Calculated properties

formula; system; theory; remark; result
silicon–rhenium neutral-atom pair in isolation; lowest state found, impact parameter b = 0, vs. E_cm; scalar-relativistic ωB97M-V; not checked against measurements; "apsis of the collision at 300 eV 0.799 Å; apsis of the collision at 1000 eV 0.565 Å; apsis of the collision at 3000 eV 0.3956 Å"
an isolated pair of neutral Sb and Hf atoms; lowest electronic state found, head-on collision, by centre-of-mass energy; scalar-relativistic LDA; not checked against measurements; "apsis of the collision at 300 eV 0.982 Å; apsis of the collision at 1000 eV 0.736 Å; apsis of the collision at 3000 eV 0.543 Å"
rubidium–bismuth neutral-atom pair in isolation; lowest state found, impact parameter b = 0, vs. E_cm; scalar-relativistic r2SCAN; "not checked against measurements; lacks spin-orbit coupling, which matters here"; "apsis of the collision at 1 eV 2.522 Å; apsis of the collision at 3 eV 2.275 Å; apsis of the collision at 10 eV 1.920 Å; apsis of the collision at 30 eV 1.608 Å; apsis of the collision at 100 eV 1.271 Å"
lanthanum–lutetium neutral-atom pair in isolation; lowest state found, impact parameter b = 0, vs. E_cm; scalar-relativistic Hartree-Fock; not checked against measurements; "apsis of the collision at 1 eV 2.429 Å; apsis of the collision at 3 eV 2.218 Å; apsis of the collision at 10 eV 1.901 Å; apsis of the collision at 30 eV 1.596 Å; apsis of the collision at 100 eV 1.274 Å; apsis of the collision at 300 eV 1.005 Å"
fluorine–zirconium neutral-atom pair in isolation; lowest state found, impact parameter b = 0, vs. E_cm; scalar-relativistic Hartree-Fock; not checked against measurements; "apsis of the collision at 1000 eV 0.4502 Å; apsis of the collision at 3000 eV 0.294 Å"
scandium–molybdenum neutral-atom pair in isolation; lowest state found, impact parameter b = 0, vs. E_cm; scalar-relativistic r2SCAN; not checked against measurements; "apsis of the collision at 1000 eV 0.575 Å; apsis of the collision at 3000 eV 0.3949 Å"
germanium–lutetium neutral-atom pair in isolation; lowest state found, impact parameter b = 0, vs. E_cm; scalar-relativistic CCSD(T); not checked against measurements; "apsis of the collision at 1 eV 1.988 Å; apsis of the collision at 3 eV 1.861 Å; apsis of the collision at 10 eV 1.638 Å; apsis of the collision at 30 eV 1.394 Å; apsis of the collision at 100 eV 1.122 Å"
sodium–hafnium neutral-atom pair in isolation; lowest state found, impact parameter b = 0, vs. E_cm; scalar-relativistic r2SCAN; "not checked against measurements; lacks spin-orbit coupling, which matters here"; "apsis of the collision at 1 eV 2.230 Å; apsis of the collision at 3 eV 1.918 Å; apsis of the collision at 10 eV 1.568 Å; apsis of the collision at 30 eV 1.283 Å; apsis of the collision at 100 eV 0.979 Å"
copper–rhenium neutral-atom pair in isolation; lowest state found, impact parameter b = 0, vs. E_cm; scalar-relativistic PBE0; not checked against measurements; "apsis of the collision at 300 eV 0.863 Å; apsis of the collision at 1000 eV 0.652 Å; apsis of the collision at 3000 eV 0.4777 Å"
an isolated pair of neutral Ne and Hf atoms; lowest electronic state found, head-on collision, by centre-of-mass energy; scalar-relativistic r2SCAN; not checked against measurements; "apsis of the collision at 1000 eV 0.507 Å; apsis of the collision at 3000 eV 0.3475 Å"
technetium–lanthanum neutral-atom pair in isolation; lowest state found, impact parameter b = 0, vs. E_cm; scalar-relativistic CCSD(T); not checked against measurements; "apsis of the collision at 1 eV 1.759 Å; apsis of the collision at 3 eV 1.706 Å; apsis of the collision at 10 eV 1.593 Å; apsis of the collision at 30 eV 1.426 Å; apsis of the collision at 100 eV 1.196 Å; apsis of the collision at 300 eV 0.968 Å"
neon–sodium neutral-atom pair in isolation; lowest state found, impact parameter b = 0, vs. E_cm; scalar-relativistic r2SCAN; not checked against measurements; "apsis of the collision at 1000 eV 0.3178 Å; apsis of the collision at 3000 eV 0.1859 Å"
an isolated pair of neutral Fe and In atoms; lowest electronic state found, head-on collision, by centre-of-mass energy; scalar-relativistic MP2; "not checked against measurements; less sure, as one determinant describes the pair poorly; far from CCSD(T), as second order isn't enough"; apsis of the collision at 30 eV 1.364 Å
gold–mercury neutral-atom pair in isolation; lowest state found, impact parameter b = 0, vs. E_cm; scalar-relativistic LDA; not checked against measurements; "apsis of the collision at 1000 eV 0.797 Å; apsis of the collision at 3000 eV 0.599 Å"
silver–tantalum neutral-atom pair in isolation; lowest state found, impact parameter b = 0, vs. E_cm; scalar-relativistic CCSD(T); not checked against measurements; "apsis of the collision at 300 eV 0.956 Å; apsis of the collision at 1000 eV 0.725 Å; apsis of the collision at 3000 eV 0.534 Å"
carbon–fluorine neutral-atom pair in isolation; lowest state found, impact parameter b = 0, vs. E_cm; scalar-relativistic CCSD(T); not checked against measurements; "apsis of the collision at 1000 eV 0.229 Å; apsis of the collision at 3000 eV 0.1255 Å"
an isolated pair of neutral Mn and Os atoms; lowest electronic state found, head-on collision, by centre-of-mass energy; scalar-relativistic LDA; "not checked against measurements; lacks spin-orbit coupling, which matters here"; "apsis of the collision at 1 eV 1.530 Å; apsis of the collision at 3 eV 1.487 Å; apsis of the collision at 10 eV 1.387 Å; apsis of the collision at 30 eV 1.243 Å; apsis of the collision at 100 eV 1.043 Å"
carbon–germanium neutral-atom pair in isolation; lowest state found, impact parameter b = 0, vs. E_cm; scalar-relativistic r2SCAN; not checked against measurements; "apsis of the collision at 1 eV 1.356 Å; apsis of the collision at 3 eV 1.295 Å; apsis of the collision at 10 eV 1.167 Å; apsis of the collision at 30 eV 0.987 Å; apsis of the collision at 100 eV 0.746 Å; apsis of the collision at 300 eV 0.545 Å"
helium–fluorine neutral-atom pair in isolation; lowest state found, impact parameter b = 0, vs. E_cm; scalar-relativistic PBE0; not checked against measurements; "apsis of the collision at 1 eV 1.375 Å; apsis of the collision at 3 eV 1.122 Å; apsis of the collision at 10 eV 0.831 Å; apsis of the collision at 30 eV 0.563 Å; apsis of the collision at 100 eV 0.3812 Å; apsis of the collision at 300 eV 0.2484 Å"
an isolated pair of neutral He and W atoms; lowest electronic state found, head-on collision, by centre-of-mass energy; scalar-relativistic Hartree-Fock; "not checked against measurements; lacks spin-orbit coupling, which matters here"; "apsis of the collision at 1 eV 1.873 Å; apsis of the collision at 3 eV 1.505 Å; apsis of the collision at 10 eV 1.197 Å; apsis of the collision at 30 eV 0.937 Å; apsis of the collision at 100 eV 0.672 Å"
phosphorus–antimony neutral-atom pair in isolation; lowest state found, impact parameter b = 0, vs. E_cm; scalar-relativistic Hartree-Fock; not checked against measurements; apsis of the collision at 1000 eV 0.567 Å
nitrogen–tantalum neutral-atom pair in isolation; lowest state found, impact parameter b = 0, vs. E_cm; scalar-relativistic CCSD(T); not checked against measurements; "apsis of the collision at 1000 eV 0.4571 Å; apsis of the collision at 3000 eV 0.308 Å"
neon–palladium neutral-atom pair in isolation; lowest state found, impact parameter b = 0, vs. E_cm; scalar-relativistic ωB97M-V; not checked against measurements; "apsis of the collision at 1000 eV 0.4847 Å; apsis of the collision at 3000 eV 0.3178 Å"
an isolated pair of neutral C and Ru atoms; lowest electronic state found, head-on collision, by centre-of-mass energy; scalar-relativistic Hartree-Fock; not checked against measurements; "apsis of the collision at 1000 eV 0.4036 Å; apsis of the collision at 3000 eV 0.2602 Å"
beryllium–scandium neutral-atom pair in isolation; lowest state found, impact parameter b = 0, vs. E_cm; scalar-relativistic r2SCAN; not checked against measurements; "apsis of the collision at 1 eV 1.800 Å; apsis of the collision at 3 eV 1.554 Å; apsis of the collision at 10 eV 1.197 Å; apsis of the collision at 30 eV 0.944 Å; apsis of the collision at 100 eV 0.690 Å; apsis of the collision at 300 eV 0.4597 Å"
fluorine–magnesium neutral-atom pair in isolation; lowest state found, impact parameter b = 0, vs. E_cm; scalar-relativistic r2SCAN; not checked against measurements; "apsis of the collision at 1000 eV 0.315 Å; apsis of the collision at 3000 eV 0.1839 Å"
silicon–gallium neutral-atom pair in isolation; lowest state found, impact parameter b = 0, vs. E_cm; scalar-relativistic Hartree-Fock; not checked against measurements; "apsis of the collision at 1000 eV 0.4732 Å; apsis of the collision at 3000 eV 0.3154 Å"
nickel–copper neutral-atom pair in isolation; lowest state found, impact parameter b = 0, vs. E_cm; scalar-relativistic CCSD(T); "not checked against measurements; less sure, as one determinant describes the pair poorly"; apsis of the collision at 30 eV 1.204 Å
helium–arsenic neutral-atom pair in isolation; lowest state found, impact parameter b = 0, vs. E_cm; scalar-relativistic PBE0; not checked against measurements; "apsis of the collision at 1 eV 1.984 Å; apsis of the collision at 3 eV 1.451 Å; apsis of the collision at 10 eV 1.069 Å; apsis of the collision at 30 eV 0.828 Å; apsis of the collision at 100 eV 0.590 Å; apsis of the collision at 300 eV 0.3882 Å"
molybdenum–osmium neutral-atom pair in isolation; lowest state found, impact parameter b = 0, vs. E_cm; scalar-relativistic ωB97M-V; not checked against measurements; "apsis of the collision at 300 eV 0.945 Å; apsis of the collision at 1000 eV 0.718 Å; apsis of the collision at 3000 eV 0.528 Å"
indium–thallium neutral-atom pair in isolation; lowest state found, impact parameter b = 0, vs. E_cm; scalar-relativistic PBE0; "not checked against measurements; lacks spin-orbit coupling, which matters here"; "apsis of the collision at 1 eV 2.192 Å; apsis of the collision at 3 eV 2.046 Å; apsis of the collision at 10 eV 1.813 Å; apsis of the collision at 30 eV 1.565 Å; apsis of the collision at 100 eV 1.286 Å"
selenium–bismuth neutral-atom pair in isolation; lowest state found, impact parameter b = 0, vs. E_cm; scalar-relativistic LDA; "not checked against measurements; lacks spin-orbit coupling, which matters here"; "apsis of the collision at 1 eV 1.886 Å; apsis of the collision at 3 eV 1.825 Å; apsis of the collision at 10 eV 1.682 Å; apsis of the collision at 30 eV 1.477 Å; apsis of the collision at 100 eV 1.202 Å"